DFT results

Within r2SCAN ΔSCF, a F dopant on an O site in romarchite (SnO) (charge +1, atom: O with 4 Sn at 2.15 to 2.26 Å, 3.9 Å from the defect) (remark: such values missed their lab check) is found to have a core-level O 1s binding-energy shift (relative to the perfect crystal) of 0.33 eV, an initial-state part of the O 1s shift (relative to the perfect crystal) of 0.30 eV and a final-state (screening) part of the O 1s shift (relative to the perfect crystal) of 0.03 eV.

ClF3 adsorbed on bare α-quartz SiO2(0001) with siloxane-bridge termination (undissociated, 0.70 molecules/nm²) was studied in r2SCAN+rVV10 (remark: not checked against measurements), where its adsorption energy (negative if bound) equals -0.35 eV.

the gas-phase reaction [ZnClI]2 → 2 ZnClI was studied in r2SCAN-D4//PBE0-D3(BJ) (remark: not checked against measurements), where its dissociation enthalpy at 298 K equals 93.9 kJ/mol.

Within PBEsol on r2SCAN geometries, As substituting for Si at the (110) stacking fault in tetragonal WSi2 (I4/mmm, #139) (displacement vector 1/4[1-11]) (remark: not checked against measurements) is found to have a segregation energy (on the site nearest the fault plane, negative if bound) of 0.245 eV and a segregation energy (on the lowest site near the fault, negative if bound) of 0.034 eV.